DFT results

amorphous In-Ga-Zn oxide (In:Ga:Zn = 4:2:3), O atom (bonded to 1 In, 2 Ga and 1 Zn; 2.73 Å from the defect) at an O vacancy holding one H (charge -1; as H on metal; the missing O was bonded to 2 In and 1 Ga; nearest metals In at 1.9 Å, In at 2.1 Å, Ga at 2.9 Å, In at 3.1 Å and Ga at 3.2 Å)
functional: r2SCAN
remark: not checked against measurements; a learned potential made the glass; it may ionize in a larger cell; metals trap two of the electrons, and in HSE06 such forms are almost never as stable as charge +1; includes a lasting rearrangement of the glass; without the cell's charged background, about 0.2 eV higher per unit of positive charge; with the core hole its sign may differ
initial-state chemical shift of the O 1s binding energy from its mean in the defect-free film: 0.30 eV
defect-induced initial-state shift in the O 1s binding energy of the same atom: 0.02 eV

vacancy of O at the head-to-tail 90° domain wall on (011) in polar orthorhombic (Pca21) HfO2, a twin that exchanges b and c, by the operation (a,c,b), charge +2, defect at (0.25, 0.75, 0.75) of the non-polar parent's cell, 3-fold O site, one defect per 74 Å² of wall
functional: HSE06 on r2SCAN+rVV10 geometries
remark: not checked against measurements; the periodic cell distorts the wall's potential step; uncorrected for its images' field, which can attract the wall
magnitude of the defect energy difference between the two domains: 0.001 eV

cyclo[CH<sub>2</sub>CH<sub>2</sub>CH<sub>2</sub>CH<sub>2</sub>CH<sub>2</sub>CH<sub>2</sub>CHCH] adsorbed on the Al-terminated (001) surface of θ-CuAl<sub>2</sub>
functional: rev-vdW-DF2
change in zero-point energy upon adsorption: -0.01 eV
net charge of the adsorbed species by Bader analysis: -1.33 e
work function change upon adsorption at one adsorbate per 1.46 nm²: -0.11 eV
highest harmonic wavenumber of the adsorbate: 2968 cm^-1

CH<sub>3</sub>CH<sub>2</sub>CH<sub>3</sub> adsorbate on Ru(10-11)
functional: r2SCAN+rVV10//rev-vdW-DF2
remark: the same calculation in rev-vdW-DF2 missed its lab check on binding energies
adsorption free energy in the harmonic approximation at 200 °C and 10 Pa: 0.47 eV
adsorption free energy in the harmonic approximation at 300 °C and 10 Pa: 0.69 eV
adsorption free energy in the harmonic approximation at 400 °C and 10 Pa: 0.91 eV

the third intermediate in the aqueous cleavage of the Si-O bond of SiF2-O in the ring SiF2O(SiH2O)3 (a cluster model of SiO2) by F⁻, 3 further explicit waters, etchant at 1 mol/L, associative path; at this point: adduct
functional: ωB97M-V/SMD//B3LYP-D4
Wiberg bond index (WBI) for the Si-O bond to the departing group: 0.32
IAO charge on the central Si atom: 1.94 e
IAO charge on the leaving O: -0.84 e

F⁻-mediated splitting of Si(OSiH<sub>3</sub>)(OH)<sub>2</sub>-OH (SiO<sub>2</sub> model cluster) at its Si–O bond under aqueous conditions, 3 further explicit waters, etchant at 1 mol/L, associative path
functional: DLPNO-CCSD(T)/CBS//B3LYP-D4 plus ωB97M-V/SMD solvation
remark: this method missed its lab check; the change with temperature is unreliable
decadic logarithm of the Eyring–Polanyi rate per bond in s⁻¹ at 80 °C with etchant at 1 mol dm⁻³: -1.5

W (110), bare, reaction AcOH → OAc* + H* (by O-H scission; AcOH = acetic acid), 1.13 nm² cell
functional: optB88-vdW//r2SCAN+rVV10
remark: r2SCAN+rVV10 missed its lab check on barriers
energy of the transition state with respect to the separated reactants: -0.97 eV

bare Mo(110), ordered monolayer of the thiol C6H5F9S (R-SH → RS* + ½ H2, R = 1H,1H,2H,2H-perfluorohexyl), 3.58 molecules per nm², 1 per cell
functional: BEEF-vdW on rev-vdW-DF2 geometries
remark: not checked against measurements
reaction energy per molecule relative to the uncoated surface and gas-phase molecules (negative = favorable): -2.62 eV
φ (uncoated substrate): 4.79 eV

H/Si(110) surface, H-covered everywhere but the reaction site, reaction SiH4(g) → SiH3* + H* (dissociative adsorption) at two bonded surface atoms (bare Si and bare Si), 1.25 nm² cell
functional: transition-state theory on HSE06-D3(BJ)//r2SCAN+rVV10
remark: r2SCAN+rVV10 missed its lab check on barriers
log10 of the rate coefficient in s⁻¹ for crossing the barrier out of the adsorbed state at 800 °C: 10.3
log10 of the rate coefficient in s⁻¹ for crossing the barrier out of the adsorbed state at 1000 °C: 10.5

amorphous Al<sub>2</sub>O<sub>3</sub> surface with OH at an areal density of 7.2 nm⁻², surface O atom (bonded to 3 Al; accepting an H bond from O; 3.0 Å below the adsorbate-free surface's top heavy atom) beside intact adsorbed BH3, coverage 0.90 per nm²
functional: HSE06 ΔSCF on r2SCAN+rVV10 geometries
remark: its lab check passed, but had no case like this; one small patch, and a learned potential made the glass; the surface is metastable, as it has a lower form; a bond of the surface opens
O 1s XPS binding energy referred to the vacuum level of the surface before adsorption and calibrated to a single measured peak: 535.90 eV
ΔBE(O 1s) vs. the substrate peak: -0.09 eV

the gas-phase reaction Ge(hmds)2 + NH3 → Ge(NH2)(hmds) + SiMe3(NHSiMe3), hmds: bis(trimethylsilyl)amido
functional: ωB97M(2)//PBE0-D3(BJ)
remark: not checked against measurements
298 K reaction enthalpy: -9.6 kJ mol⁻¹

(101) face of low cristobalite (SiO<sub>2</sub>) bearing 4.9 Cl atoms per nm², etch step (*O)3SiCl + HF(g) + HF(g) → (*O)3SiF + HCl(g) + HF(g) (HF replacing Cl, with a second HF as the proton's relay), 1.63 nm² cell
functional: r2SCAN+rVV10
new Si-F bond length in the product: 1.57 Å